| Formula | Space group | System | Functional | Remark | Result |
|---|---|---|---|---|---|
| the reaction (CH3)3CNH2* → CH3C(CH2)(CH3)NH2* + H* on Ru(0001) precovered with 9.8 O per nm² | - | 1.02 nm² cell | harmonic transition-state theory on r²SCAN+rVV10//rev-vdW-DF2 | the same calculation in rev-vdW-DF2 missed its lab check on clean surfaces' barriers; may be too fast, as any rise to the separated fragments isn't counted | log10(k_1/s⁻¹), forward step, T = 200 °C 5.5; log10(k_1/s⁻¹), forward step, T = 300 °C 6.7; log10(k_1/s⁻¹), forward step, T = 400 °C 7.6 |
| F diffusion along the coincidence interface of Ir(111) with Si-terminated 3C-SiC(111) | - | matched at 4:3 surface cells, rotated by 30°, SiC strained by 1.9% and 1.9% | PBEsol | the same calculation in r2SCAN missed its lab check; an idealized interface | activation enthalpy of diffusion in the [-101] direction, including any defect formation enthalpy 2.01 eV; activation enthalpy of diffusion in the [1-21] direction, including any defect formation enthalpy 2.01 eV; activation energy in the easiest direction minus the bulk value -1.27 eV; effective boundary activation energy with segregation, Q_gb + E_seg, minus the bulk activation energy (lowest-Q direction) -3.65 eV |
| alpha-quartz GeO2 | P3121, No. 152 | point defect Mg_Ge, lowest-energy configuration for each charge state | HSE06 | a doubtful state; not checked against measurements | E(0/-) - E_VBM 2.31 eV; dε(0/-1)/dP, referenced to the VBM 108 meV/GPa; pressure coefficient of the (0/-1) transition level relative to the conduction band, as depth below the CBM -52 meV/GPa |
| Si–Ge bond scission in SiH(GeH3)2-GeH3, a molecular model of SiGe, via acidic hydrolysis with H3O⁺ in water | - | direct reaction in 1 M etchant without forming an adduct, 3 extra explicit solvent waters | ωB97M-V/SMD//B3LYP-D4 | this method missed its lab check; probably too high, as the hydronium must stay beside the bond | electronic energy of the reactant complex relative to the isolated reactants -24.7 kJ/mol; electronic energy of the transition state with respect to the isolated reactants, Si-O bond forming while Si-Ge breaks with transfer of 2 H 113.4 kJ/mol; electronic energy ΔE of the product complex referenced to the free reactants -56.1 kJ/mol |